DFT results

silicon / GW (G0W0 from PBE) / calculated smallest direct gap: 3.180 eV; vs experiment: smallest direct gap = 3.4 eV (300 K)
ordered Sc0.5In0.5N [No. 5] / LAK (remark: doubtful: it includes the strain energy of another functional's geometry) / energy relative to the C2/m order: 1.388 meV/atom
zirconium molybdenum sulfide ZrMoS4 [No. 187], uniaxial strain ∥ [0001]: +0.8% / rSCAN (remark: doubtful) / density of states within about 0.2 eV of the Fermi level: 0.137 states/eV per atom
thorium bismuth selenide ThBiSe [No. 129], lattice fixed to that of ThSbSe / GGA-PBEsol / mean distance to the nearest neighbour: 2.954 Å / mean distance from the Bi site to its 8 nearest neighbours: 3.170 Å
sodium bismuth oxide NaBiO2 [No. 15] / MACE-MPA-0 (machine-learned potential) / formation energy: -1.5 eV per atom
cubic potassium chromium trifluoride / r²SCAN / magnetic moment: 0.8 μB per atom
CaPbTe2 [P4/mmm], +0.8% biaxial strain in the (001) plane / optB88-vdW / energy relative to the unstrained cell: 1.377 meV/atom / mean in-plane stress, positive in tension: 0.786 GPa
Ge1 O5 W1 [No. 107], P = 3 GPa / GGA-PBEsol / calculated band gap: 1.9 eV